Computed values

Task: estimate the r²SCAN+rVV10 result for BaAgBiS3 (P21/m).
Answer: stiffness coefficient c44 22.6 GPa, stiffness coefficient c55 19.3 GPa, stiffness coefficient c66 41.1 GPa, stiffness coefficient c15 -8.3 GPa, stiffness coefficient c25 -0.5 GPa and stiffness coefficient c35 -1.5 GPa